Computed values

* Cl-terminated Si(100)-(2×1) (one Cl per dimer atom), etch step (*Si)2(*SiCl)SiCl + H2O(g) → (*Si)2SiCl(OH) + *SiHCl (H2O breaking the Si-Si dimer bond), A_cell = 1.18 nm²: HSE06-D3(BJ)//r2SCAN+rVV10 (remark: not checked against measurements) reactant adsorption energy (negative if bound) -0.31 eV
* exchange reaction InF3(g) + SiH2Cl2(g) → InHF2(g) + SiHCl2F(g): PBE0-D3(BJ)//ωB97X-D3(BJ) (remark: not checked against measurements) enthalpy change of the reaction at 298 K -126.5 kJ mol⁻¹
* strontium and molybdenum co-doped tetragonal-phase HfO2 (P42/nmc), at 6.25% and 6.25% of cation sites, respectively, fully relaxed, single Hf28Sr2Mo2O64 SQS: PBEsol (remark: the same calculation in r2SCAN+rVV10 missed its lab check; the tetragonal cell is distorted, and is tetragonal only on average) ⟨ε^S⟩, static relative permittivity 33.6, smallest principal component of the clamped static dielectric tensor 26.1, intermediate principal low-frequency dielectric constant at constant strain, ionic plus electronic 33.0, maximum principal static dielectric constant, strain-clamped 41.8
* N2O* → NO* + N* on Ru(0001) with 3.1 Me-amd per nm², 1.59 nm² cell, Me-amd: N,N'-dimethylacetamidinate: rev-vdW-DF2 TS bond distance of the cleaving N–N bond 1.67 Å, ν‡ (magnitude of the imaginary frequency, fixed slab) 392 1/cm, net adsorbate charge at the transition state from Bader analysis -1.11 e, ZPE difference between transition state and initial state -0.01 eV
* antiparallel (AP) bilayer with CdCl2 above SnSe2 in the sliding transition from initial AbC AcB to final AbC BaC stacking, stacking notation starts at the bottom, capitals mark anions, common in-plane lattice imposed on the layers: r2SCAN+rVV10 (remark: not checked against measurements) energy barrier for layer sliding, leaving AbC AcB stacking 14.19 meV per unit cell, area-normalised sliding barrier from the AbC AcB stacking 1.126 meV/Å^2, energy barrier for layer sliding, leaving AbC BaC stacking 12.68 meV per unit cell, maximum restoring shear stress for interlayer sliding away from AbC AcB stacking 250 MPa
* Ti (space group P63/mmc), Zn migration by the interstitial mechanism: optB86b-vdW on r2SCAN geometries (remark: not checked against measurements) transition-state solution energy of Zn, highest saddle, vs. elemental bulk Zn 2.38 eV, relative energy of the true interstitial configuration, referenced to the most stable configuration with the atom on a host site 0.44 eV
* planar-constrained hexagonal h-Al0.75Sc0.25N doped with Si on 6.25% of cation sites and charge-balanced by 2.08% cation vacancies, εxx = εyy = +3% referred to the wurtzite phase's (0001) plane, one SQS realization, Al32Sc12Si3N48: r2SCAN+rVV10 (remark: not checked against measurements) lattice parameter a 3.309 Å, unit-cell parameter c 4.346 Å
* gaseous SnF2(NH2)2, name: diamidodifluorotin: G0W0@ωB97X-D3(BJ)//ωB97X-D3(BJ) IE of occupied level 1, numbered from the top with degenerate levels merged 11.1 eV
* bare Ta(110), surface Ta atom (bonded to 10 Ta, and to O and C of the adsorbate; 0.1 Å above the adsorbate-free surface's top heavy atom) beside intact adsorbed acetylacetone (enol), coverage 0.81 per nm²: PBEsol ΔSCF on r2SCAN+rVV10 geometries (remark: its lab check passed, but had no case like this) Ta 4f7/2 core-level binding energy (CLBE, Fermi-level reference, aligned to one measured peak) 22.19 eV, Ta 4f7/2 CLS relative to the substrate component 0.63 eV
* ZrO2:Gd (Pca2₁, 12.5% cation-site substitution, 3.12% of O sites vacant for charge balance), Zr28Gd4O62 SQS supercell, one configuration, matched to the polar phase's (001) plane at -2% biaxial strain, own lowest-energy orientation: HSE06 on r2SCAN+rVV10 geometries (remark: not checked against measurements; 4f levels left out) calculated energy gap (counting any defect levels) 5.03 eV
* 3C-SiC, Be on the Si site, 3C polytype, charge -1, spin 1/2, about C3v symmetry, nucleus: C with 1 Be at 1.82 Å and 3 Si at 1.85 to 1.86 Å, 3.22 Å from the atom with the most spin, mean of 3 alike: PBEsol on HSE06 geometries isotropic ¹³C hyperfine coupling constant 6.33 MHz, ¹³C anisotropic hyperfine parameter b (A∥ = a + 2b) 4.53 MHz, integrated spin magnetization in the atom's Voronoi volume 0.042 electrons
* rhombohedral AlF3, C on the Al site: r2SCAN with HSE06 band edges (remark: a charge may not be stable; an unsure finite-size correction; the host's gap may be too narrow; this method missed its lab check) charge-state transition level (3-/4-) referenced to the VBM 10.23 eV, charge-state transition level (3-/4-) under the CBM 0.28 eV
* ferroelectric orthorhombic HfO2, W on the Hf site, charge -3, spin 1/2, about C1 symmetry, nucleus: Hf with 8 O at 2.03 to 2.86 Å, 3.7 Å from the atom with the most spin: r2SCAN on HSE06 geometries (remark: the electron may be partly the host's own) integrated spin magnetization in the atom's Voronoi volume 0.006 electrons
* amorphous oxide with a metal composition of In:Ga:Zn = 1:3:6, Zn atom (neighbours O at 1.86, 1.89 and 1.93 Å; nearest metal Ga at 2.98 Å; 3.65 Å from the defect) at interstitial H (charge +1; as a hydroxyl; nearest metals Zn at 2.2 Å, Zn at 2.4 Å, Ga at 2.4 Å, In at 2.7 Å and Zn at 2.8 Å): r2SCAN ΔSCF (remark: not checked against measurements; a learned potential made the glass; without the cell's charged background, about 0.2 eV higher per unit of positive charge) Zn 2p binding energy relative to the average for zinc in the defect-free film 0.60 eV
* monoclinic Ga2O3, Ge on the Ga site next to Mg on the Ga site, 0 charge state, on two gallium sites, the first with 4 oxygen neighbors at 1.84–1.87 Å, the second with 6 at 1.94–2.07 Å: r2SCAN Bader charge of one Ga atom 4.5 Å from the defect center 2.00 e
* H3PO4-mediated W–O bond scission in the WO3 model cluster WO2(OH)-OWO2OH in water, 4 extra explicit H2O, [etchant] = 1 M, incoming ligand coordinates to the metal first: PBE0-D3(BJ)/SMD//B3LYP-D4 (remark: this method missed its lab check; the vibrations don't confirm a saddle; includes the metal's uptake of water; the metal may hold too few waters; forms with a further bridge, which can be much lower, were left out) Gibbs free energy of the first transition state (W-O bond formation) relative to the separated reactants at 25 °C -4.3 kJ mol⁻¹
* initially bare Cu(100), then modified (added Cl: 7.9 per nm²), recoil ejection of CuCl from the surface, kick along the outward normal to the group CuCl as a whole with ligands that it shared with its neighbours, which has 8 Cu-Cu, 1 Cu-Cl and 3 Cl-Cu bonds to the surface and whose Cu lies 1.66 Å below the highest atom, 1.01 nm² cell at 0 K: r2SCAN+rVV10 on r2SCAN geometries (remark: the same calculation in r2SCAN missed its lab check on differences between elements' cohesive energies) neutral CuCl removal energy at frozen geometry 5.05 eV
* SiH3N(CH3)2 on the Ni-terminated (100) surface of δ-Ni2Si (axes b < a < c) bearing 2.9 CH2CHCH2 species per nm², slab cell with a surface area of 1.05 nm²: rev-vdW-DF2 (remark: this method missed its lab check on clean surfaces; the layer rearranges into a higher form than its reference, and a lower one may exist; it may split as it lands; an adsorbed state may be short-lived) weakening of adsorption relative to the clean surface (positive if weaker) 0.91 eV
* Cl-terminated Ge(100)-(2×1) (one Cl on each dimer atom) after adsorption of 1.6 O per nm², 1.28 nm² slab cell: r2SCAN+rVV10 (remark: a rebuilt layer, which a real surface needn't reach) mean net atomic charge (Bader) before modification, surface Ge that gains 1 added O neighbors 0.52 e, mean net atomic charge (Bader) after modification, surface Ge with 1 added O neighbours 1.15 e, ⟨d(Ge–Ge)⟩ of the intact back bonds before modification for surface Ge bonded to 1 of the added O atoms 2.448 Å, avg. Ge-Ge back bond length, modified surface, intact bonds, surface Ge with 1 added O 2.435 Å
* HfO2 in the polar orthorhombic phase (space group Pca2_1, No. 29) with uncompensated V_O on 3.12% of O sites, lattice-matched to the (001) plane of the polar phase at +2% biaxial strain, in its own lowest-energy orientation, Hf32O62 supercell: r2SCAN+rVV10 mean atomic charge of Hf from Bader analysis 2.65 e, mean atomic charge of O from Bader analysis -1.37 e
* amorphous InGaO_x (In/Ga = 1/2), O atom (bonded to 1 In and 2 Ga at 1.83 to 2.16 Å), undefected host, quenched structure no. 5: HSE06 on r2SCAN geometries (remark: such values missed their lab check; a learned potential made the glass) C_Q(¹⁷O) 4.99 MHz
* gas-phase reaction TiCpCl3 → TiCl3 + Cp: PBE0-D3(BJ) (remark: not checked against measurements) ΔS_rxn at 298 K and 1 bar 197 J/(mol K)
* antipolar orthorhombic (Pbca) ZrO2 with Nb on 6.25% of the cation sites and N on 3.12% of the anion sites, stress-free, one quasi-random Zr30Nb2O62N2 cell: r2SCAN (remark: not checked against measurements) calculated energy gap (counting any defect levels) 3.28 eV
* β-ZrF4(-111), ligand transfer F* + AlCl(CH3)2 → Cl* + AlF(CH3)2, which hands Cl to a top Zr atom (originally bonded to 6 F), 1.80 nm² cell: r2SCAN+rVV10 (remark: this method missed its lab check on barriers; a barrierless path may exist; a higher saddle may lie on the way; a lower path may exist) ΔE‡ relative to the adsorbed state 0.70 eV, saddle-point energy relative to the separated reactants -0.63 eV, reverse reaction barrier with the products still adsorbed 0.85 eV, overall barrier height with desorption, max(Ej − Ei) for state j after state i 1.54 eV